{"compound": "CF2C(O)CHC(CF3)O(a) → CF2C(O)CHC(CF2)O(a) + F(a) on the Cu(111) facet", "method": "optB88-vdW//rev-vdW-DF2", "remark": "not checked against measurements", "reaction energy at infinite separation of the adsorbed species [eV]": 0.25}
{"compound": "amorphous indium gallium zinc oxide with an atomic ratio of In:Ga:Zn = 5:1:3", "system": "In atom (with a share of the trapped electrons; neighbours O at 2.11, 2.23, 2.27 and 2.43 Å; nearest metal In at 2.82 Å; 4.17 Å from the defect) at interstitial H (charge -1; as a hydroxyl; nearest metals In at 2.4 Å, In at 2.6 Å, In at 2.6 Å, Ga at 2.7 Å and In at 3.0 Å)", "method": "LAK on r²SCAN geometries", "remark": "such values missed their lab check, which had only other elements; a learned potential made the glass; the structure isn't a minimum in HSE06; it may ionize in a larger cell; metals trap two of the electrons, and in HSE06 such forms are almost never as stable as charge +1", "¹¹⁵In nuclear quadrupole coupling constant (C_Q) [MHz]": -314, "quadrupolar asymmetry parameter ηQ": 0.18}
{"compound": "the gas-phase reaction HfCpCl3 + Si(OOH)(OSiH3)3 → Hf(OOSi(OSiH3)3)Cl3 + CpH", "system": "second reactant: a molecular model of a hydroperoxide; surface modeled: silica", "method": "ωB97X-D3(BJ)", "length of the newly formed H–C bond in the second product [Å]": 1.11, "H–C Mayer bond order in the second product (new bond)": 0.92}
{"compound": "gas-phase dissociation TiF4(NMe3) → TiF3(NMe3) + F", "method": "r²SCAN-D4//ωB97X-D3(BJ)", "remark": "not checked against measurements", "BDE at 0 K [eV]": 5.86}
{"compound": "gaseous [Ag(OtBu)]2", "method": "PBE0-D3(BJ)", "electric dipole moment [D]": 1.12, "energy of the highest-lying occupied molecular orbital [eV]": -6.03, "computed HOMO–LUMO gap [eV]": 3.96, "ZPE correction to the electronic energy [kJ/mol]": 653.5, "standard entropy S° at 298 K [J/(mol K)]": 564, "strongest IR band position (harmonic) [cm⁻¹]": 1214}
{"compound": "the Σ73 (1 1 12)[1-10] symmetric tilt grain boundary in bcc W", "method": "DFT-PBEsol", "remark": "the same calculation in r2SCAN missed its lab check; may depend on the cell's size", "grain-boundary energy, γGB [J/m²]": 2.061}
{"compound": "diamond cubic elemental silicon", "space_group": "Fd-3m, cubic", "system": "Sc_Si center, defect charge +1, Sc in a relaxed off-site position, scattering by free carriers excluded, 1e20 defects per cm³", "method": "r²SCAN + T-matrix and Boltzmann transport", "remark": "this method missed its lab check on dopants that give free carriers; rough, as its electronic state depends on the k-points; rough, as an atom is too loosely held to be harmonic; sensitive to a small gap between the defect's levels", "⟨τph-def⁻¹⟩ at 1 THz [ns⁻¹]": 0.76, "⟨τph-def⁻¹⟩ at 1.5 THz [ns⁻¹]": 18, "⟨τph-def⁻¹⟩ at 2 THz [ns⁻¹]": 110, "⟨τph-def⁻¹⟩ at 3 THz [ns⁻¹]": 83, "⟨τph-def⁻¹⟩ at 4 THz [ns⁻¹]": 180, "⟨τph-def⁻¹⟩ at 6 THz [ns⁻¹]": 150}
{"compound": "the reaction Al(C2H5)3Br* → Al(C2H5)3* + Br* on Al/Sc-terminated Al3Sc(111)", "method": "r²SCAN+rVV10//rev-vdW-DF2", "remark": "the same calculation in rev-vdW-DF2 missed its lab check; no saddle was found on the path", "proposed-path barrier height above the adsorbed initial state [eV]": 0.03}
{"compound": "TiSi2(001) (Strukturbericht C54, clean surface)", "system": "S atom (bonded to 2 C, and to Ti of the surface) of intact adsorbed thiophene, adsorbate coverage of 0.64 per nm²", "method": "RPBE ΔSCF on r²SCAN+rVV10 geometries", "remark": "its lab check passed, but had no case like this; the thin slab distorts; the surface is metastable, as it has a lower form", "S 2p3/2 core-electron binding energy (CEBE) from EF on a scale anchored to one measured line [eV]": 163.32}
{"compound": "a-InGaZnO4 (cooling rate 270 K/ps)", "system": "O atom (bonded to 1 In, 1 Ga and 2 Zn; 2.91 Å from the defect) at an O vacancy (charge 0; the missing O was bonded to 1 In, 1 Ga and 2 Zn; nearest metals Ga at 1.5 Å, Zn at 1.8 Å, In at 2.3 Å, Zn at 2.6 Å and Ga at 3.4 Å)", "method": "DFT-r2SCAN", "remark": "not checked against measurements; a learned potential made the glass; the structure isn't a minimum in HSE06; includes a lasting rearrangement of the glass; with the core hole its sign may differ", "O 1s binding energy shift without final-state effects, relative to the O average in the defect-free film [eV]": -0.24, "initial-state ΔBE(O 1s) vs. the same atom without the defect [eV]": -0.12}
{"compound": "zinc-blende gallium monophosphide", "system": "v_Ga center, charge -2, spin 1/2, about C3v symmetry, nucleus: P with 3 Ga at 2.32 to 2.34 Å, 3.64 Å from the atom with the most spin, mean of 3 alike", "method": "DD-PBE0 on HSE06 geometries", "remark": "the isotropic part lacks core polarization", "isotropic ³¹P hyperfine coupling constant [MHz]": 64.0, "anisotropic part of the ³¹P hyperfine tensor, (A∥ − a_iso)/2 [MHz]": 12.1}
{"compound": "clean Si(001)-2×1", "system": "reaction AsH2C(CH3)3(g) → AsHC(CH3)3* + H* (dissociative adsorption; AsHC(CH3)3 goes to the Si atom and H to the Ge atom) at the two atoms of one dimer (bare Si and bare Ge), 2.36 nm² cell", "method": "r²SCAN+rVV10", "interatomic distance of the newly created As-Si bond in the reaction product [Å]": 2.38, "interatomic distance of the newly created H-Ge bond in the reaction product [Å]": 1.53}
{"compound": "the gas-phase dissociation AlH(nPr) → AlH + nPr", "method": "CCSD(T)//ωB97X-D3(BJ)", "remark": "not checked against measurements", "BDE at 0 K [eV]": 1.72}
{"compound": "FCO⁺ formation from an isolated (COF)2 molecule (e⁻ + (COF)2 → FCO + FCO⁺ + 2e⁻)", "system": "parent molecule: oxalyl fluoride", "method": "PBE0-D3(BJ)//ωB97X-D3(BJ)", "thermodynamic threshold (T = 0 K) [eV]": 13.04}
{"compound": "amorphous indium gallium zinc oxide with an atomic ratio of In:Ga:Zn = 10:1:1", "system": "O atom (bonded to 3 In and 1 Zn at 1.89 to 2.27 Å), sample 3, generated by quenching, no defect introduced", "method": "HSE06 on r²SCAN geometries", "remark": "such values missed their lab check; a learned potential made the glass", "¹⁷O C_Q [MHz]": 1.17}
{"compound": "OH-terminated a-SiO2, 4.1 OH/nm²", "system": "etch step (*O)2SiF2 + HF(g) + NH3(g) → (*O)SiF3 + *OH + NH3(g) (HF breaking the Si-O back bond, with NH3 as the proton's relay; once the site has reacted with 1 HF), Si site with initial d(Si–F) = 1.57, 1.57 Å and d(Si–O) = 1.61, 1.61 Å, 1.45 nm² supercell", "method": "r²SCAN+rVV10", "remark": "one patch of a glass that a learned potential made; one site of one small amorphous model; the surface is metastable, as it has a lower form", "new silicon–fluorine bond length in the product [Å]": 1.56, "new oxygen–hydrogen bond length in the product [Å]": 0.96}
{"compound": "the reaction CH3OH* → CH3* + OH* on Al/Ir-terminated IrAl(110)", "method": "harmonic transition-state theory on rev-vdW-DF2", "remark": "this method missed its lab check on barriers", "log₁₀ of the forward rate constant kf (s⁻¹) at 200 °C": -2.0, "log₁₀ of the forward rate constant kf (s⁻¹) at 300 °C": 0.8, "log₁₀ of the forward rate constant kf (s⁻¹) at 400 °C": 2.7, "lg(k_rev/s⁻¹) at 300 °C, site-normalised, unit coverages": -5.2, "base-10 logarithm of the reactive sticking coefficient at 300 °C": -9.0}
{"compound": "wurtzite gallium mononitride", "space_group": "P63mc, hexagonal", "system": "spherical average", "method": "HSE06 (partly with r²SCAN force constants) + Boltzmann transport (3- and 4-phonon scattering)", "remark": "only informally compared with measurements", "κph at room temperature for monoisotopic material [W m-1 K-1]": 321}
{"compound": "amorphous indium gallium zinc oxide with an atomic ratio of In:Ga:Zn = 1:1:2", "system": "O atom (bonded to 1 In, 1 Ga and 1 Zn at 1.82 to 2.11 Å), sample 4, generated by quenching, no defect introduced", "method": "HSE06 on r²SCAN geometries", "remark": "such values missed their lab check; a learned potential made the glass", "¹⁷O C_Q [MHz]": 5.30}
{"compound": "Σ31 (651)[-111] symmetric tilt grain boundary in CsCl-type RhAl", "method": "DFT-r2SCAN", "distance from the center of the largest interstitial hole to the nearest nucleus [Å]": 2.11}
{"compound": "clean Mo(110)", "system": "reaction MoO2Cl2 → MoO2Cl* + Cl* at a full inhibitor layer of pyrrole (bound by pyrrole → C4H4N* + ½ H2; 4.6 per nm²), A = 1.54 nm², P = 10 Pa", "method": "transition-state theory on rev-vdW-DF2//r²SCAN+rVV10", "remark": "not checked against measurements; from a constrained structure, not a true saddle; the adsorbed precursor is ionized, so this holds only at about one per cell; the inhibitors move aside, over an unknown barrier; the top may be a constrained point on the way into the layer; with estimated vibrations", "log10 of the rate constant from the adsorbed state in s⁻¹ at 400 °C": 9.6}
{"compound": "gas-phase fragmentation of NbFCl3⁺ to F⁺ and neutral NbCl3", "method": "ωB97M-V//ωB97X-D3(BJ)", "remark": "not checked against measurements", "dissociation energy at 0 K [eV]": 14.96}
{"compound": "beta-Si3N4", "space_group": "P63/m", "system": "vacancy of N next to a vacancy of Si, on the N site with 3 Si neighbours at a mean 1.73 Å, net spin 1 μB at charge 0 and 0 μB at charge -1, in a metastable form at charge -1", "method": "DD-r²SCAN", "remark": "such barriers missed their lab check, and real ones can be far lower", "Marcus-theory energy barrier to hole capture, initial charge -1 [eV]": 0.49}
{"compound": "Nb2Br10 as a crystalline solid", "system": "molecular solid, space group: P-1, formula units per primitive cell: 1", "method": "r²SCAN+rVV10//rev-vdW-DF2", "remark": "the same calculation in rev-vdW-DF2 missed its lab check on differences between like compounds; melting and decomposition are ignored", "log10 of the vapor pressure in Pa at 25 °C": -1.8, "log10 of the vapor pressure in Pa at 75 °C": 0.6, "log10 of the vapor pressure in Pa at 125 °C": 2.4, "log10 of the vapor pressure in Pa at 175 °C": 3.8, "temperature at which the vapour pressure of the solid reaches 1 Torr [K]": 390}